| compound | symmetry | system | theory | minimum optical phonon frequency ω_min at the Γ point (imaginary modes negative) [1/cm] |
|---|---|---|---|---|
| AlAs4Ga3 | Pmm2 | biaxially strained by -1% in the (100) plane | PET-OMAD-S (machine-learned potential) | 65.78 |